formula & space group & system & method & remark & result \\
\hline
CaMg2Ir & Cmcm & Pb-on-Mg substitution, 1 in 16 & HSE06 hybrid DFT & - & substitution energy -0.02 eV \\
Ra2YMoO6 & Fm-3m & (110) surface, 8.9 Å film & PET-MAD-S 1.6 (machine-learned potential) & - & surface energy 1.26 J/m² \\
CdSnAt4 & P21/m & - & r2SCAN+rVV10 & - & formation energy -0.70 eV per atom \\
Ba6NiAu(11-20) surface & P-31c & 7.7 Å film & MS1 & doubtful: it includes the strain energy of another functional's geometry & surface energy 0.41 J/m² \\
SrAg2SeTe & P3m1 & - & DFT (PBEsol) & - & elastic constant C11 78.51 GPa; elastic constant C12 40.74 GPa; elastic constant C13 36.83 GPa; elastic constant C33 76.28 GPa; elastic constant C44 -2.80 GPa \\
Sc6ZnSb2 & P-62m & Hf substituting for Sc (12-fold site), 5.56% Hf & r2SCAN meta-GGA & - & lattice constant a 7.739 Å; lattice constant c 3.912 Å; mean distance from the doped site to its 12 nearest neighbours 3.154 Å; change in volume per atom -0.510 % \\
MgRh2In & Fm-3m & Ag-on-Mg substitution, 12.5% Ag & r2SCAN meta-GGA & - & lattice constant a 6.303 Å; mean distance from the doped site to its 8 nearest neighbours 2.751 Å; change in volume per atom 0.287 % \\
AuO & P21/c & (110) surface, 14.0 Å film & HISS & doubtful: it includes the strain energy of another functional's geometry & surface energy 1.32 J/m² \\
MoIr2 & I4_1/amd & - & SevenNet-l3i5 (machine-learned potential) & - & volume 14.9 Å³ per atom \\
TaAsTe(001) surface & Immm & 6.4 Å film & r2SCAN+SOC & doubtful: it includes the strain energy of another functional's geometry & surface energy 1.07 J/m² \\
Ga3AlP3Sb & R3m & neutral Sb vacancy, 32-atom cell, from the pure elements & SevenNet-l3i5 (machine-learned potential) & - & formation energy 1.24 eV \\
Ti3Cu2O(001) surface & P4_132 & 10.0 Å film & BEEF-vdW & doubtful: it includes the strain energy of another functional's geometry & surface energy 2.02 J/m² \\